When Ga3As2Sb (space group No. 156) is calculated with DFT-PBEsol, the ΔH_f is -0.2 eV/atom.